DFT results

formula	symmetry	theory	formation energy [eV per atom]
KIn3S4	R-3m	r2SCAN	-0.9